Relaxed structures from a DFT study of interstitial O near the interface of Si4O5N2 on Si(001)

They can include metastable forms and reference structures, such as a clean host or a free molecule. Learned potentials proposed many of the starting structures, and made any amorphous part.

A periodic cell (H6N22O55Si154, charge -2), relaxed in r2SCAN:
237
Lattice="11.5491 0 0 0 11.5491 0 -0.5436 -0.5228 28.8671" pbc="T T T"
O 10.908 7.288 0.15
O 0.411 11.334 0.252
O 3.304 11.315 0.292
Si 10.318 11.411 0.492
Si 9.295 3.831 0.572
O 5.155 6.015 0.578
Si 4.57 7.522 0.64
Si 4.944 11.245 0.627
Si 2.202 3.555 0.651
Si 5.203 3.279 0.827
Si 9.466 7.442 1.006
Si 2.274 7.579 1.008
Si 1.849 11.343 1.099
Si 9.559 1.773 1.795
O 5.564 8.074 1.803
Si 9.551 9.58 1.949
Si 5.474 5.229 2.032
Si 1.785 5.516 2.01
Si 5.486 1.447 2.122
Si 1.833 1.819 2.211
Si 9.368 5.507 2.222
Si 5.537 9.657 2.278
Si 1.819 9.419 2.366
Si 7.583 1.719 3.24
Si 11.352 1.848 3.393
Si 7.383 5.604 3.412
Si 11.395 5.557 3.413
Si 7.618 9.647 3.379
Si 3.643 5.554 3.489
Si 11.338 9.449 3.503
Si 3.693 1.722 3.611
Si 3.69 9.558 3.727
Si 7.48 3.644 4.726
Si 7.497 7.607 4.706
Si 7.584 -0.067 4.806
Si 11.368 3.698 4.841
Si 11.347 7.493 4.808
Si 11.362 11.441 4.777
Si 3.687 3.682 4.901
Si 3.688 7.506 4.868
Si 3.642 11.444 5.037
Si 9.404 3.7 6.146
Si 9.402 7.527 6.136
Si 9.474 -0.112 6.185
Si 1.733 3.684 6.223
Si 5.63 3.68 6.206
Si 1.726 7.531 6.182
Si 5.632 7.554 6.177
Si 1.668 11.428 6.245
Si 5.656 11.426 6.212
Si 5.629 5.625 7.541
Si 9.416 5.623 7.528
Si 1.704 9.469 7.529
Si 5.608 9.481 7.539
Si 9.437 9.474 7.497
Si 1.715 1.783 7.596
Si 5.612 1.774 7.577
Si 9.447 1.797 7.55
Si 1.731 5.624 7.566
Si 3.668 1.76 8.91
Si 7.527 1.773 8.921
Si 11.353 1.784 8.944
Si 3.683 5.636 8.912
Si 7.522 5.63 8.932
Si 11.345 5.628 8.921
Si 3.642 9.491 8.87
Si 7.532 9.487 8.897
Si 11.349 9.485 8.896
Si -0.192 -0.155 10.299
Si 3.647 -0.162 10.272
Si 7.511 -0.151 10.287
Si -0.181 3.698 10.295
Si 3.672 3.681 10.26
Si 7.51 3.687 10.271
Si -0.185 7.586 10.267
Si 3.647 7.591 10.259
Si 7.521 7.578 10.271
Si 5.563 -0.15 11.627
Si 1.761 3.661 11.637
Si 5.585 3.694 11.626
Si 9.426 3.651 11.615
Si 1.735 7.563 11.647
Si 9.452 7.606 11.619
Si 5.575 7.658 11.6
Si 1.747 -0.161 11.666
Si 9.431 -0.142 11.653
Si 9.48 5.618 12.85
Si 5.52 5.701 12.856
Si 5.557 1.753 12.997
Si 9.421 1.757 13.044
Si 1.744 5.595 12.966
Si 9.409 9.512 13.041
Si 1.736 1.755 13.055
Si 1.786 9.475 13.054
Si 5.618 9.544 13.075
Si 7.506 5.78 14.048
Si -0.215 5.445 14.277
Si 3.675 5.688 14.332
Si -0.192 9.453 14.346
Si -0.206 1.698 14.429
Si 7.462 1.726 14.382
Si 3.675 1.799 14.419
Si 3.718 9.497 14.48
Si 7.536 9.631 14.517
Si 7.309 3.859 15.285
Si -0.197 7.424 15.485
Si 7.495 7.556 15.596
Si 3.642 3.777 15.726
Si -0.211 -0.247 15.804
Si 3.722 -0.097 15.82
Si -0.289 3.581 15.838
Si 3.749 7.549 15.838
Si 7.608 -0.019 16.059
Si 9.047 3.85 16.738
Si 5.616 4.453 16.805
Si 9.451 7.097 16.768
Si 1.652 7.23 16.862
Si 1.722 0.132 17.035
H 1.669 1.626 17.025
Si 5.751 6.801 16.95
Si 1.727 4.112 17.071
Si 5.568 -0.045 17.312
N 9.246 5.431 17.393
Si 9.67 -0.046 17.477
O 1.685 5.705 17.457
O 8.299 2.761 17.8
O 1.327 8.212 18.133
O 5.35 10.109 18.226
O 6.03 3.95 18.359
N 9.767 7.615 18.425
N 5.644 1.335 18.454
O 2.038 3.444 18.53
O 6.253 6.986 18.517
O 9.48 10.226 18.474
O 10.239 1.101 18.555
Si 6.892 2.597 18.614
Si 9.658 5.982 18.928
Si 1.828 -0.055 19.39
Si 9.386 8.924 19.425
O 11.059 5.36 19.451
N 3.549 -0.109 19.636
O 3.395 8.668 19.602
Si 4.416 9.934 19.564
Si 1.771 8.442 19.663
Si 4.539 1.304 19.817
Si 7.115 7.06 19.885
N 1.024 1.444 20.029
N 7.795 8.657 20.019
Si 10.845 1.303 20.06
O 7.396 2.319 20.123
Si 1.921 2.973 20.064
N 8.451 5.908 20.119
N 1.176 10.025 20.131
O 1.302 7.095 20.537
N 3.478 2.489 20.631
O 7.565 -0.309 20.811
Si 0.421 5.683 20.752
O 10.363 9.02 20.777
O 5.409 9.7 20.822
O 10.138 2.504 20.901
O 1.33 4.295 20.916
H 6.131 6.843 20.947
O 10.543 -0.01 20.951
Si 7.014 9.739 21.069
Si 7.053 1.176 21.241
Si -0.138 10.206 21.218
N 5.377 1.133 21.368
Si 9.01 5.642 21.716
N 10.754 5.868 22.004
H 2.94 0.455 22.127
Si 3.89 1.569 22.105
O 8.627 4.157 22.235
Si 9.251 2.671 22.269
O 7.998 1.648 22.466
O 8.105 6.696 22.552
O 7.317 9.27 22.607
O 0.486 10.388 22.715
Si 7.232 7.813 23.314
O 5.644 7.423 23.361
O 10.184 2.438 23.56
O 3.947 2.032 23.667
H 1.278 4.747 23.715
Si 10.965 6.163 23.696
O 10.806 7.75 24.046
Si 0.995 10.896 24.194
H 7.077 4.381 24.315
N 0.862 5.462 24.297
O 3.227 8.083 24.329
O 2.508 -0.075 24.388
O 9.654 5.54 24.445
O 0.064 0.57 24.678
Si 4.709 7.506 24.683
Si 3.58 1.027 24.936
N 7.839 7.745 24.915
Si 10.476 1.675 24.953
N 0.876 9.478 25.136
N 7.113 4.948 25.15
Si 8.388 6.08 25.31
Si 10.901 8.749 25.33
O 4.913 0.251 25.424
O 4.604 6.017 25.357
O 9.79 9.916 25.41
Si 2.199 8.498 25.541
O 9.192 0.918 25.584
N 5.379 8.612 25.814
O 10.963 2.803 25.984
Si 1.35 5.543 25.957
Si 7.059 8.823 26.032
N 7.272 10.544 26.015
O 3.029 1.942 26.145
Si 5.737 5.134 26.156
O 1.815 7.071 26.208
Si 8.899 11.01 26.235
O 2.482 4.463 26.37
O 2.966 9.382 26.64
Si 5.933 -0.094 26.659
O 10.871 7.904 26.699
N 5.102 3.663 26.778
N 8.87 6.144 26.933
Si 3.406 3.286 27.017
N 0.008 5.256 26.998
Si 4.456 9.093 27.172
O 6.49 1.29 27.288
Si -0.392 3.62 27.36
O 6.298 6.029 27.397
Si 10.457 6.504 27.42
O 7.458 8.371 27.543
O 9.235 11.004 27.819
Si 6.084 2.746 27.926
Si 7.63 6.784 27.947
N 5.106 10.524 27.879
O 0.749 2.834 28.17
O 4.363 7.861 28.191
O 9.91 3.611 28.349
O 7.455 3.437 28.431
H 1.208 7.311 28.521
N 3.2 2.99 28.722

A periodic cell (H6N22O55Si154), relaxed in r2SCAN:
237
Lattice="11.5491 0 0 0 11.5491 0 -0.5436 -0.5228 28.8671" pbc="T T T"
O 10.907 7.29 0.152
O 0.393 11.347 0.292
O 3.302 11.322 0.316
Si 10.298 11.414 0.489
Si 2.196 3.555 0.643
Si 9.294 3.841 0.569
O 5.152 6.021 0.586
Si 4.569 7.529 0.648
Si 4.944 11.246 0.621
Si 5.201 3.283 0.819
Si 9.463 7.442 0.993
Si 2.268 7.586 1.002
Si 1.843 11.348 1.111
Si 9.556 1.784 1.802
O 5.544 8.067 1.839
Si 9.546 9.575 1.949
Si 5.469 5.234 2.033
Si 1.785 5.523 2.007
Si 5.482 1.454 2.126
Si 1.833 1.825 2.221
Si 9.367 5.515 2.225
Si 5.527 9.659 2.284
Si 1.813 9.42 2.368
Si 7.579 1.718 3.255
Si 11.348 1.857 3.401
Si 7.382 5.606 3.414
Si 11.397 5.557 3.415
Si 7.611 9.65 3.382
Si 3.64 5.558 3.493
Si 11.332 9.453 3.502
Si 3.692 1.722 3.62
Si 3.68 9.564 3.733
Si 7.489 3.649 4.725
Si 7.49 7.61 4.699
Si 7.576 -0.068 4.811
Si 11.372 3.702 4.847
Si 11.348 7.496 4.8
Si 11.356 11.446 4.773
Si 3.689 3.686 4.902
Si 3.689 7.509 4.864
Si 3.634 11.447 5.044
Si 9.401 7.53 6.126
Si 1.659 -0.113 6.245
Si 9.471 -0.106 6.185
Si 1.737 3.684 6.225
Si 5.633 3.675 6.202
Si 9.408 3.702 6.15
Si 1.726 7.532 6.177
Si 5.63 7.555 6.175
Si 5.65 11.427 6.214
Si 5.639 5.626 7.543
Si 9.411 5.629 7.532
Si 1.7 9.473 7.525
Si 5.608 9.479 7.542
Si 9.439 9.475 7.498
Si 1.714 1.784 7.603
Si 5.614 1.773 7.58
Si 9.447 1.798 7.558
Si 1.736 5.628 7.569
Si 3.669 1.76 8.911
Si 7.526 1.773 8.925
Si 11.355 1.786 8.949
Si 3.688 5.634 8.908
Si 7.525 5.63 8.938
Si 11.346 5.633 8.919
Si 3.639 9.495 8.861
Si 7.532 9.484 8.895
Si 11.35 9.485 8.894
Si 3.651 7.597 10.247
Si -0.185 -0.157 10.296
Si 3.65 -0.163 10.266
Si 7.515 -0.152 10.282
Si -0.184 3.7 10.291
Si 3.675 3.682 10.258
Si 7.513 3.688 10.274
Si -0.182 7.588 10.266
Si 7.523 7.578 10.272
Si 5.567 -0.153 11.627
Si 1.761 3.665 11.636
Si 5.588 3.693 11.629
Si 9.429 3.652 11.618
Si 9.454 7.602 11.623
Si 5.574 7.658 11.602
Si 1.754 -0.164 11.668
Si 9.434 -0.144 11.65
Si 1.738 7.561 11.651
Si 9.483 5.616 12.856
Si 5.52 5.701 12.857
Si 5.564 1.75 12.996
Si 9.429 1.756 13.041
Si 1.746 5.592 12.97
Si 9.415 9.512 13.039
Si 1.737 1.756 13.051
Si 1.792 9.474 13.062
Si 5.619 9.542 13.077
Si 7.508 5.78 14.041
Si -0.21 5.439 14.277
Si 3.675 5.683 14.33
Si -0.191 9.451 14.345
Si -0.201 1.692 14.424
Si 7.47 1.721 14.375
Si 3.679 1.795 14.412
Si 3.725 9.495 14.484
Si 7.541 9.632 14.506
Si 7.319 3.858 15.275
Si -0.194 7.422 15.482
Si 7.505 7.556 15.589
Si 3.646 3.77 15.725
Si -0.2 -0.249 15.804
Si 3.724 -0.098 15.819
Si -0.286 3.571 15.836
Si 3.752 7.543 15.84
Si 7.61 -0.014 16.061
Si 9.05 3.848 16.739
Si 5.627 4.445 16.8
Si 9.457 7.092 16.775
Si 5.761 6.804 16.95
Si 1.652 7.227 16.867
Si 1.727 0.127 17.04
H 1.68 1.622 16.995
Si 1.729 4.098 17.074
Si 5.567 -0.043 17.319
N 9.253 5.427 17.387
O 1.683 5.695 17.432
Si 9.675 -0.053 17.483
O 8.295 2.75 17.779
O 1.328 8.208 18.13
O 5.346 10.104 18.21
O 6.04 3.95 18.348
N 5.643 1.337 18.446
N 9.768 7.611 18.421
O 10.244 1.098 18.545
O 2.04 3.436 18.527
O 6.26 6.98 18.509
O 9.476 10.212 18.458
Si 6.895 2.592 18.614
Si 9.662 5.977 18.932
Si 1.832 -0.057 19.4
O 11.064 5.358 19.446
Si 9.385 8.919 19.427
N 3.554 -0.111 19.625
O 3.397 8.664 19.588
Si 4.418 9.931 19.559
Si 1.774 8.438 19.665
Si 4.54 1.304 19.819
Si 7.116 7.056 19.888
N 1.025 1.44 20.023
N 7.794 8.652 20.014
Si 10.845 1.3 20.06
O 7.404 2.313 20.116
Si 1.923 2.97 20.067
N 8.451 5.905 20.116
N 1.179 10.023 20.129
O 1.304 7.091 20.532
N 3.48 2.486 20.629
O 7.567 -0.312 20.8
Si 0.421 5.681 20.754
O 10.367 9.015 20.77
O 5.412 9.698 20.812
O 10.542 -0.017 20.938
O 10.14 2.501 20.896
O 1.33 4.291 20.911
H 6.121 6.838 20.939
Si 7.016 9.738 21.067
Si 7.059 1.172 21.24
Si -0.137 10.202 21.219
N 5.382 1.134 21.362
Si 9.009 5.64 21.718
N 10.753 5.867 22.002
H 2.949 0.452 22.125
Si 3.896 1.569 22.108
O 8.625 4.154 22.229
Si 9.254 2.671 22.268
O 8.004 1.643 22.463
O 8.1 6.696 22.547
O 7.319 9.27 22.603
O 0.485 10.388 22.714
Si 7.23 7.814 23.313
O 5.641 7.428 23.363
O 10.187 2.443 23.559
O 3.95 2.032 23.669
H 1.275 4.742 23.719
Si 10.964 6.163 23.695
O 10.806 7.749 24.049
Si 0.994 10.897 24.193
H 7.069 4.383 24.315
N 0.86 5.461 24.298
O 3.225 8.091 24.335
O 2.507 -0.075 24.389
O 9.651 5.54 24.442
O 0.06 0.57 24.675
Si 4.706 7.509 24.682
Si 3.577 1.027 24.935
Si 10.475 1.677 24.949
N 7.837 7.745 24.915
N 0.875 9.482 25.141
N 7.11 4.947 25.153
Si 8.386 6.08 25.306
Si 10.9 8.751 25.331
O 4.911 0.254 25.43
O 4.599 6.021 25.36
O 9.787 9.916 25.415
Si 2.196 8.5 25.545
O 9.19 0.923 25.585
N 5.378 8.612 25.82
O 10.961 2.801 25.987
Si 1.348 5.546 25.955
Si 7.059 8.824 26.031
N 7.27 10.546 26.02
O 3.028 1.94 26.151
Si 5.732 5.138 26.152
O 1.811 7.073 26.213
Si 8.897 11.014 26.229
O 2.476 4.464 26.38
Si 5.934 -0.09 26.658
O 10.868 7.907 26.704
O 2.962 9.376 26.656
N 5.098 3.667 26.783
N 8.867 6.141 26.933
Si 3.402 3.287 27.011
N 0.007 5.257 27.003
Si 4.456 9.095 27.172
O 6.489 1.292 27.301
Si -0.397 3.623 27.355
O 6.29 6.027 27.404
Si 10.454 6.506 27.416
O 7.457 8.372 27.547
O 9.229 11.013 27.821
Si 6.083 2.751 27.918
Si 7.624 6.784 27.937
N 5.104 10.53 27.884
O 0.733 2.826 28.182
O 4.379 7.881 28.218
O 9.911 3.617 28.357
O 7.444 3.441 28.453
H 1.205 7.312 28.515
N 3.194 2.993 28.728

A periodic cell (H6N22O55Si154, charge +1, net moment 1 μB), relaxed in r2SCAN:
237
Lattice="11.5491 0 0 0 11.5491 0 -0.5436 -0.5228 28.8671" pbc="T T T"
O 10.908 7.289 0.154
O 0.391 11.347 0.307
O 3.302 11.324 0.332
Si 10.295 11.416 0.486
Si 2.196 3.552 0.637
Si 9.293 3.843 0.566
O 5.152 6.019 0.593
Si 4.573 7.529 0.647
Si 4.947 11.25 0.617
Si 5.2 3.28 0.812
Si 9.463 7.441 0.987
Si 2.27 7.585 1
Si 1.842 11.349 1.117
Si 9.553 1.786 1.807
O 5.546 8.069 1.842
Si 5.47 5.231 2.035
Si 1.785 5.523 2.013
Si 9.54 9.574 1.95
Si 5.486 1.457 2.132
Si 1.83 1.829 2.232
Si 9.367 5.517 2.226
Si 5.527 9.658 2.29
Si 1.811 9.412 2.375
Si 7.58 1.719 3.26
Si 11.345 1.859 3.404
Si 7.384 5.604 3.415
Si 11.396 5.556 3.414
Si 7.611 9.653 3.387
Si 3.639 5.553 3.494
Si 11.327 9.457 3.502
Si 3.693 1.722 3.62
Si 3.676 9.562 3.737
Si 7.489 3.65 4.73
Si 7.49 7.61 4.7
Si 7.577 -0.067 4.817
Si 11.35 7.497 4.802
Si 11.355 11.446 4.78
Si 3.688 3.685 4.909
Si 11.37 3.705 4.853
Si 3.69 7.504 4.868
Si 3.635 11.444 5.05
Si 9.4 7.532 6.125
Si 1.658 -0.112 6.249
Si 9.468 -0.103 6.19
Si 1.736 3.684 6.228
Si 5.634 3.674 6.204
Si 9.408 3.703 6.154
Si 1.726 7.534 6.177
Si 5.631 7.555 6.176
Si 5.651 11.428 6.218
Si 5.635 5.626 7.544
Si 9.412 5.631 7.531
Si 1.704 9.473 7.528
Si 5.608 9.479 7.544
Si 9.439 9.476 7.499
Si 1.714 1.786 7.606
Si 5.613 1.775 7.585
Si 9.447 1.801 7.562
Si 1.735 5.628 7.57
Si 3.669 1.761 8.913
Si 7.526 1.774 8.927
Si 3.688 5.636 8.908
Si 7.524 5.633 8.936
Si 11.345 5.636 8.918
Si 3.642 9.496 8.863
Si 7.532 9.485 8.895
Si 11.348 9.486 8.893
Si 11.354 1.787 8.95
Si 3.651 7.596 10.247
Si -0.184 -0.156 10.293
Si 3.651 -0.162 10.268
Si 7.515 -0.15 10.281
Si -0.183 3.703 10.288
Si 3.672 3.684 10.256
Si 7.512 3.692 10.271
Si -0.181 7.589 10.264
Si 7.522 7.578 10.269
Si 5.568 -0.153 11.628
Si 9.435 -0.144 11.646
Si 1.76 3.667 11.636
Si 5.587 3.695 11.626
Si 9.43 3.652 11.615
Si 1.738 7.564 11.65
Si 9.453 7.605 11.62
Si 5.574 7.66 11.603
Si 1.753 -0.163 11.668
Si 9.483 5.618 12.849
Si 5.516 5.701 12.855
Si 1.737 1.756 13.047
Si 5.565 1.753 12.993
Si 9.429 1.756 13.035
Si 1.746 5.595 12.965
Si 9.414 9.514 13.034
Si 1.793 9.475 13.06
Si 5.618 9.542 13.076
Si 7.508 5.781 14.041
Si -0.21 5.441 14.276
Si 3.671 5.685 14.332
Si -0.193 9.453 14.344
Si -0.201 1.691 14.422
Si 7.473 1.72 14.374
Si 3.678 1.795 14.411
Si 3.723 9.497 14.484
Si 7.542 9.634 14.505
Si 7.317 3.857 15.27
Si -0.196 7.424 15.477
Si 7.503 7.558 15.584
Si 3.647 3.769 15.719
Si -0.199 -0.248 15.802
Si 3.724 -0.097 15.819
Si -0.285 3.572 15.827
Si 3.752 7.546 15.839
Si 7.611 -0.014 16.06
Si 9.048 3.847 16.741
Si 5.627 4.446 16.8
Si 9.457 7.09 16.777
Si 1.648 7.229 16.87
Si 1.728 0.127 17.041
H 1.678 1.622 16.986
Si 5.761 6.806 16.952
Si 1.731 4.096 17.074
Si 5.567 -0.042 17.321
N 9.254 5.425 17.383
O 1.683 5.694 17.421
Si 9.677 -0.052 17.486
O 8.293 2.749 17.772
O 1.324 8.207 18.13
O 5.347 10.102 18.204
O 6.042 3.95 18.343
N 5.642 1.338 18.443
N 9.766 7.61 18.418
O 10.243 1.1 18.542
O 2.039 3.431 18.522
O 6.266 6.978 18.505
O 9.477 10.209 18.452
Si 6.895 2.591 18.614
Si 9.661 5.976 18.934
Si 1.833 -0.058 19.404
O 11.065 5.36 19.441
Si 9.385 8.918 19.428
N 3.555 -0.112 19.619
O 3.397 8.663 19.578
Si 4.418 9.929 19.556
Si 1.774 8.438 19.667
Si 4.539 1.304 19.819
Si 7.116 7.056 19.89
N 1.025 1.439 20.021
N 7.794 8.652 20.012
Si 10.846 1.3 20.061
O 7.406 2.312 20.113
Si 1.924 2.968 20.067
N 8.45 5.903 20.115
N 1.18 10.021 20.13
O 1.305 7.089 20.529
N 3.481 2.486 20.627
O 7.567 -0.313 20.797
Si 0.422 5.68 20.753
O 10.369 9.012 20.767
O 5.412 9.696 20.809
O 10.541 -0.021 20.933
O 10.14 2.501 20.894
O 1.329 4.29 20.906
H 6.117 6.838 20.936
Si 7.016 9.737 21.067
Si 7.06 1.171 21.24
Si -0.137 10.2 21.219
N 5.383 1.134 21.36
Si 9.009 5.638 21.718
N 10.754 5.867 22.001
H 2.949 0.454 22.124
Si 3.899 1.57 22.108
O 8.626 4.153 22.229
Si 9.255 2.67 22.268
O 8.006 1.642 22.462
O 8.1 6.695 22.546
O 7.318 9.27 22.603
O 0.482 10.387 22.714
Si 7.23 7.814 23.313
O 5.641 7.428 23.363
O 10.188 2.442 23.558
O 3.953 2.03 23.67
H 1.274 4.739 23.724
Si 10.965 6.163 23.694
O 10.806 7.748 24.05
Si 0.993 10.896 24.193
H 7.067 4.382 24.316
N 0.861 5.462 24.299
O 3.224 8.092 24.337
O 2.508 -0.077 24.388
O 9.652 5.538 24.443
O 0.062 0.569 24.679
Si 4.705 7.51 24.681
Si 3.577 1.024 24.933
Si 10.476 1.675 24.947
N 7.837 7.743 24.915
N 0.874 9.482 25.143
N 7.11 4.945 25.155
Si 8.387 6.078 25.304
Si 10.901 8.75 25.33
O 4.91 0.253 25.433
O 4.597 6.022 25.362
O 9.786 9.915 25.418
Si 2.195 8.5 25.547
O 9.19 0.924 25.587
N 5.378 8.612 25.821
O 10.96 2.801 25.988
Si 1.348 5.548 25.955
Si 7.061 8.823 26.03
N 7.271 10.545 26.024
O 3.027 1.937 26.151
Si 5.732 5.139 26.151
O 1.812 7.073 26.218
Si 8.898 11.015 26.227
O 2.475 4.464 26.386
Si 5.936 -0.089 26.656
O 10.867 7.908 26.707
O 2.96 9.374 26.663
N 5.097 3.667 26.783
N 8.866 6.138 26.934
Si 3.402 3.284 27.004
N 0.008 5.257 27.007
Si 4.456 9.095 27.169
O 6.493 1.29 27.304
Si -0.399 3.623 27.352
O 6.287 6.024 27.408
Si 10.453 6.506 27.414
O 7.456 8.371 27.548
O 9.231 11.017 27.822
Si 6.084 2.75 27.911
Si 7.622 6.783 27.933
N 5.103 10.531 27.887
O 0.728 2.824 28.184
O 4.382 7.886 28.224
O 9.912 3.616 28.361
O 7.441 3.443 28.458
H 1.202 7.318 28.517
N 3.193 2.988 28.728

A periodic cell (H6N22O55Si154), relaxed in r2SCAN:
237
Lattice="11.5491 0 0 0 11.5491 0 -0.5436 -0.5228 28.8671" pbc="T T T"
O 10.911 7.307 0.154
O 0.39 11.339 0.312
O 3.3 11.311 0.328
Si 10.296 11.399 0.523
Si 2.207 3.558 0.644
Si 9.302 3.844 0.569
O 5.142 6.024 0.586
Si 4.569 7.538 0.643
Si 4.945 11.251 0.618
Si 5.197 3.283 0.808
Si 9.466 7.447 0.994
Si 2.271 7.585 1.014
Si 1.843 11.343 1.126
Si 9.566 1.783 1.817
O 5.559 8.072 1.824
Si 5.466 5.233 2.028
Si 1.796 5.521 2.021
Si 9.552 9.566 1.98
Si 5.483 1.458 2.127
Si 1.842 1.823 2.229
Si 9.374 5.517 2.227
Si 5.536 9.66 2.281
Si 1.817 9.414 2.386
Si 7.582 1.711 3.263
Si 11.36 1.844 3.42
Si 11.402 5.548 3.427
Si 7.385 5.598 3.415
Si 7.612 9.641 3.399
Si 3.649 5.553 3.507
Si 11.341 9.439 3.529
Si 3.698 1.712 3.632
Si 3.692 9.554 3.741
Si 7.493 3.641 4.731
Si 7.493 7.598 4.711
Si 7.581 -0.076 4.825
Si 11.357 7.482 4.825
Si 11.37 11.43 4.802
Si 3.697 3.676 4.916
Si 11.378 3.692 4.862
Si 3.697 7.502 4.882
Si 3.642 11.433 5.059
Si 9.403 7.517 6.143
Si 1.744 3.67 6.242
Si 5.642 3.661 6.216
Si 9.41 3.687 6.162
Si 1.736 7.517 6.202
Si 5.638 7.542 6.195
Si 5.657 11.411 6.233
Si 9.475 11.426 6.203
Si 1.676 11.407 6.281
Si 9.413 5.612 7.545
Si 9.44 9.459 7.523
Si 1.723 1.769 7.621
Si 5.625 1.758 7.597
Si 9.45 1.782 7.574
Si 1.745 5.611 7.592
Si 5.646 5.61 7.56
Si 1.717 9.442 7.578
Si 5.618 9.464 7.566
Si 3.681 1.744 8.927
Si 3.7 5.612 8.93
Si 11.346 5.614 8.932
Si 3.671 9.454 8.917
Si 7.534 9.466 8.93
Si 11.344 9.458 8.93
Si 7.534 1.748 8.95
Si 11.358 1.768 8.964
Si 7.53 5.611 8.959
Si -0.191 -0.171 10.319
Si 3.655 -0.176 10.285
Si 7.515 -0.171 10.325
Si -0.182 3.683 10.304
Si 3.687 3.663 10.279
Si 7.521 3.666 10.291
Si 3.698 7.542 10.314
Si -0.192 7.552 10.3
Si 7.533 7.553 10.303
Si 9.433 3.636 11.636
Si 1.765 3.658 11.642
Si 1.754 -0.174 11.678
Si 5.554 -0.181 11.665
Si 9.438 -0.167 11.695
Si 5.602 3.66 11.652
Si 1.746 7.545 11.658
Si 5.633 7.568 11.7
Si 9.442 7.564 11.674
Si 9.474 5.571 12.914
Si 5.543 1.74 13.028
Si 1.769 5.586 12.971
Si 5.633 5.585 12.996
Si 1.729 1.752 13.052
Si 9.425 1.756 13.07
Si 1.784 9.46 13.061
Si 5.592 9.499 13.103
Si 9.433 9.478 13.08
Si -0.19 5.476 14.27
Si 7.617 5.594 14.3
Si 3.697 5.669 14.333
Si -0.198 1.696 14.438
Si 7.46 1.66 14.407
Si 3.644 1.804 14.441
Si -0.158 9.435 14.389
Si 3.682 9.441 14.505
Si 7.519 9.589 14.486
Si -0.146 7.411 15.546
Si 7.162 3.643 15.585
Si 7.499 7.548 15.592
Si 3.503 3.806 15.747
Si -0.214 -0.231 15.81
Si 3.684 -0.128 15.788
Si -0.231 3.618 15.791
Si 3.695 7.484 15.884
Si 7.592 -0.089 16.05
Si 9.451 7.161 16.777
Si 5.412 4.509 16.883
Si 1.716 0.172 17.022
H 1.725 1.671 17.015
Si 5.744 6.849 16.968
Si 1.646 6.918 16.964
Si 1.65 4.415 17.073
O 7.968 2.991 17.192
N 9.219 5.504 17.185
Si 5.53 -0.047 17.25
Si 9.534 3.849 17.317
Si 9.65 -0.073 17.481
O 5.375 10.152 18.214
N 5.533 1.421 18.267
O 1.412 7.881 18.272
Si 6.78 2.64 18.442
O 5.923 4.013 18.418
N 9.692 7.56 18.41
O 9.54 10.188 18.445
O 10.092 1.17 18.504
O 1.949 3.723 18.53
O 6.271 7.006 18.507
O 9.839 3.938 18.883
Si 9.713 5.763 18.883
Si 1.817 -0.031 19.356
O -0.257 5.825 19.385
Si 9.405 8.873 19.405
N 3.544 -0.056 19.564
O 3.455 8.713 19.577
Si 4.439 9.998 19.56
Si 4.477 1.4 19.688
Si 1.853 8.409 19.733
O 7.551 2.21 19.78
N 0.991 1.509 19.903
Si 7.171 7.079 19.871
Si 10.81 1.346 20.004
Si 1.855 3.074 20.02
N 7.803 8.69 20.004
N 8.484 5.939 20.096
N 1.211 10.017 20.074
N 3.421 2.55 20.54
O 7.593 -0.284 20.747
O 10.4 8.987 20.744
O 10.569 -0.041 20.793
Si 0.477 5.816 20.8
O 1.47 7.176 20.779
O 5.424 9.798 20.823
O 1.287 4.348 20.942
H 6.167 6.863 20.918
Si 7.095 1.228 21.044
O 10.194 2.444 21.011
Si 7.036 9.774 21.053
N 5.418 1.303 21.162
Si -0.121 10.196 21.152
Si 9.023 5.69 21.689
H 3.071 0.459 22.041
Si 3.942 1.636 22.006
N 10.759 5.915 22.005
O 8.644 4.207 22.215
O 7.925 1.75 22.317
Si 9.231 2.713 22.282
O 8.118 6.736 22.543
O 7.329 9.312 22.594
O 0.482 10.429 22.654
Si 7.241 7.851 23.299
O 5.65 7.464 23.352
O 4.008 2.05 23.586
O 10.042 2.463 23.641
H 1.285 4.781 23.706
Si 10.96 6.187 23.695
O 10.8 7.771 24.066
Si 0.98 10.932 24.14
O 2.489 -0.009 24.315
H 7.076 4.417 24.311
N 0.857 5.481 24.298
O 3.229 8.114 24.316
O 9.656 5.56 24.452
O 0.024 0.588 24.628
Si 4.709 7.532 24.667
Si 3.588 1.065 24.863
N 7.834 7.773 24.91
Si 10.452 1.688 24.984
N 0.876 9.52 25.102
N 7.116 4.972 25.155
O 4.606 6.043 25.349
Si 8.39 6.11 25.3
Si 10.907 8.781 25.334
O 4.895 0.271 25.403
O 9.785 9.937 25.439
Si 2.193 8.53 25.516
O 9.202 0.938 25.688
N 5.371 8.63 25.816
Si 1.348 5.575 25.95
O 10.997 2.812 25.995
Si 7.051 8.842 26.028
N 7.262 10.564 26.021
O 3.039 1.997 26.07
Si 5.738 5.163 26.148
O 1.807 7.106 26.196
Si 8.889 11.014 26.272
O 2.481 4.503 26.394
Si 5.915 -0.073 26.638
O 2.953 9.405 26.634
O 10.887 7.943 26.716
N 5.103 3.692 26.782
N 8.871 6.179 26.931
Si 3.407 3.308 26.988
N 0.009 5.283 27.004
Si 4.441 9.112 27.161
O 6.472 1.308 27.282
Si -0.392 3.648 27.357
O 6.291 6.045 27.408
Si 10.46 6.537 27.414
O 7.444 8.394 27.549
Si 6.082 2.765 27.911
Si 7.625 6.808 27.936
N 5.088 10.548 27.874
O 9.199 10.968 27.867
O 0.722 2.848 28.2
O 4.353 7.898 28.211
O 9.903 3.637 28.346
O 7.444 3.438 28.465
H 1.208 7.311 28.527
N 3.194 2.981 28.706
